{"formula": "HgIn2Te2", "sg": "No. 11", "xc": "r2SCAN+rVV10", "magnetic moment [μB per atom]": 0.00}
{"formula": "ScZrH6", "sg": "No. 200", "xc": "DFT (r2SCAN)", "magnetic moment [μB per atom]": 0.00}
{"formula": "Ca3TlN", "sg": "Pm-3m", "xc": "DFT (r2SCAN)", "magnetic moment [μB per atom]": 0.00}
{"formula": "K2Pd", "sg": "No. 139", "xc": "DFT (r2SCAN)", "magnetic moment [μB per atom]": 0.00}
{"formula": "LaZnSnAs", "sg": "No. 139", "xc": "r2SCAN+rVV10", "magnetic moment [μB per atom]": 0.00}
{"formula": "Zr2CO", "sg": "No. 141", "xc": "DFT (r2SCAN)", "magnetic moment [μB per atom]": 0.00}
{"formula": "VMoO5F", "sg": "No. 157", "xc": "r2SCAN+U", "magnetic moment [μB per atom]": 0.00}
{"formula": "Ga2GeTe", "sg": "P-4m2", "xc": "r2SCAN+rVV10", "magnetic moment [μB per atom]": 0.00}